Formula; Symmetry; Case; Theory; Remark; Result
TiAlTa2C4; No. 10; -; HSE06; -; average DOS within approximately ±0.2 eV of the Fermi level 0.155 states/eV per atom
TiTe4; No. 124; -; LDA; -; average DOS within approximately ±0.2 eV of the Fermi level 0.249 states/eV per atom
LaCoCd5; P4/mmm; -; r2SCAN; doubtful: the run may have ended in a false, metastable or unconverged electronic or spin state; "average DOS within approximately ±0.2 eV of the Fermi level 0.725 states/eV per atom; spin polarization near the Fermi level -7.66 %; maximum atom-resolved spin moment 1.862 Bohr magnetons"
AgCuAl2; I-4m2; -; HSEsol; -; "average DOS within approximately ±0.2 eV of the Fermi level 0.303 states/eV per atom; mean magnitude of the group velocity on the Fermi surface 10.12 10⁵ m/s"
Ba2Ag; No. 166; -; PBEsol+SOC; -; "average DOS within approximately ±0.2 eV of the Fermi level 1.038 states/eV per atom; mean magnitude of the group velocity on the Fermi surface 3.515 10⁵ m/s"
TiMnTe4; No. 164; +2.25% shear, axes [11-20] and [0001]; r2SCAN+rVV10; -; "average DOS within approximately ±0.2 eV of the Fermi level 0.489 states/eV per atom; spin polarization near the Fermi level 53.30 %; maximum atom-resolved spin moment 3.621 Bohr magnetons; strain energy 0.452 meV per atom; τ_shear 0.237 GPa"
TiSnTaSe6; No. 156; -2% equibiaxial strain in (10-10); rev-vdW-DF2; -; average DOS within approximately ±0.2 eV of the Fermi level 0.354 states/eV per atom
Zr2Ru3Si; No. 166; -; LDA (VWN); -; average DOS within approximately ±0.2 eV of the Fermi level 0.980 states/eV per atom
Ru2NiAl3; No. 123; -; optB88-vdW; -; average DOS within approximately ±0.2 eV of the Fermi level 0.575 states/eV per atom
K2HfNbO6; No. 225; -; PBEsol; -; "average DOS within approximately ±0.2 eV of the Fermi level 0.504 states/eV per atom; GH 97.41 GPa; Young's modulus (Voigt–Reuss–Hill average) 245.3 GPa; elastic stiffness coefficient c11 376.3 GPa; elastic stiffness coefficient c12 66.40 GPa; elastic stiffness coefficient c44 70.74 GPa"
Zr3C2; No. 12; -; HSE06; -; average DOS within approximately ±0.2 eV of the Fermi level 0.305 states/eV per atom
GdIr2Ga2; No. 139; -1% [001] uniaxial strain; r2SCAN; -; "average DOS within approximately ±0.2 eV of the Fermi level 0.441 states/eV per atom; spin polarization near the Fermi level -13.73 %; maximum atom-resolved spin moment 7.160 Bohr magnetons; strain energy 0.885 meV per atom; uniaxial stress (tension positive) -1.594 GPa"
CaMgPt2Al; No. 119; -; HSE06; -; average DOS within approximately ±0.2 eV of the Fermi level 0.348 states/eV per atom
Pd2Zn3; P-3m1; -; rMS-RPBEl; -; average DOS within approximately ±0.2 eV of the Fermi level 0.374 states/eV per atom
CrB-type vanadium monoboride; No. 63; +2.4% equibiaxial strain in (100); PBEsol; -; "average DOS within approximately ±0.2 eV of the Fermi level 0.328 states/eV per atom; mean magnitude of the group velocity on the Fermi surface 3.946 10⁵ m/s; strain energy 19.96 meV per atom; average in-plane stress (tensile positive) 14.42 GPa"
ScAgPdIn; No. 119; lattice fixed to that of ScIrPdIn; HSE06; -; "average DOS within approximately ±0.2 eV of the Fermi level 0.335 states/eV per atom; mean magnitude of the group velocity on the Fermi surface 6.144 10⁵ m/s"
WPt; No. 129; -; HSEsol; -; "average DOS within approximately ±0.2 eV of the Fermi level 0.416 states/eV per atom; mean magnitude of the group velocity on the Fermi surface 6.731 10⁵ m/s; GH 109.5 GPa; Young's modulus (Voigt–Reuss–Hill average) 294.9 GPa; elastic stiffness coefficient c11 632.8 GPa; elastic stiffness coefficient c12 100.4 GPa"
Cr3Cu2; I4/mmm; at 4 GPa; PBEsol; doubtful; "average DOS within approximately ±0.2 eV of the Fermi level 0.856 states/eV per atom; spin polarization near the Fermi level 23.10 %; maximum atom-resolved spin moment 0.914 Bohr magnetons"
ZrNiGeSi; No. 31; -; HSE12s; -; average DOS within approximately ±0.2 eV of the Fermi level 0.203 states/eV per atom
Mo2Ge; No. 129; -; WC; -; average DOS within approximately ±0.2 eV of the Fermi level 0.838 states/eV per atom
L12 Ni3Ge; Pm-3m; +0.8% uniaxial strain along [111]; r2SCAN-L; -; "average DOS within approximately ±0.2 eV of the Fermi level 0.620 states/eV per atom; mean magnitude of the group velocity on the Fermi surface 1.428 10⁵ m/s; strain energy 0.595 meV per atom; uniaxial stress (tension positive) 2.188 GPa"
Hf2Ti2CN3; No. 25; -; LAK; -; average DOS within approximately ±0.2 eV of the Fermi level 0.355 states/eV per atom
Mn2CoIn; No. 216; -; PBEsol; not the ground state; "average DOS within approximately ±0.2 eV of the Fermi level 0.919 states/eV per atom; mean magnitude of the group velocity on the Fermi surface 2.580 10⁵ m/s; spin polarization near the Fermi level -41.95 %; maximum atom-resolved spin moment 3.365 Bohr magnetons"
SrPt3Ga2; No. 191; -; rSCAN; -; average DOS within approximately ±0.2 eV of the Fermi level 0.238 states/eV per atom
MgYAu2Cd2; No. 164; +0.5% equibiaxial strain in (0001); PBEsol; -; "average DOS within approximately ±0.2 eV of the Fermi level 0.492 states/eV per atom; strain energy 0.717 meV per atom; average in-plane stress (tensile positive) 1.032 GPa"
Pt3Ni2Cd; P4/mmm; -; MS0; -; "average DOS within approximately ±0.2 eV of the Fermi level 0.505 states/eV per atom; spin polarization near the Fermi level -39.98 %; maximum atom-resolved spin moment 1.114 Bohr magnetons"
TiCuAl2; No. 123; -; LDA; -; "average DOS within approximately ±0.2 eV of the Fermi level 0.446 states/eV per atom; mean magnitude of the group velocity on the Fermi surface 4.650 10⁵ m/s"
Y2ScCu3; No. 123; -; r2SCAN; -; "average DOS within approximately ±0.2 eV of the Fermi level 0.574 states/eV per atom; unscreened plasma energy averaged over polarisation directions 5.057 eV; in-plane Drude plasma frequency 5.273 eV; Drude plasma energy ħω_p along the c axis 4.593 eV; direction-averaged ρλ 11.21 10⁻¹⁶ Ω m²; bulk resistivity × MFP, basal plane 10.38 10⁻¹⁶ Ω m²"
Y2RuPtZn; No. 44; -; r2SCAN+rVV10; -; average DOS within approximately ±0.2 eV of the Fermi level 0.490 states/eV per atom
ZnFeSb; P4/nmm; on the lattice of CuFeSb; PBEsol+SOC; -; "average DOS within approximately ±0.2 eV of the Fermi level 0.918 states/eV per atom; maximum atom-resolved spin moment 2.207 Bohr magnetons; max. abs. orbital moment on a single atom 0.092 Bohr magnetons"
KAg2; No. 74; lattice fixed to that of KIn2; HISS; -; average DOS within approximately ±0.2 eV of the Fermi level 0.332 states/eV per atom
MoSi2-type Au2Al; I4/mmm; +1% biaxial strain in the (001) plane, other dimensions held; PBEsol; -; "average DOS within approximately ±0.2 eV of the Fermi level 0.245 states/eV per atom; mean magnitude of the group velocity on the Fermi surface 11.45 10⁵ m/s; strain energy 3.058 meV per atom; average in-plane stress (tensile positive) 2.943 GPa"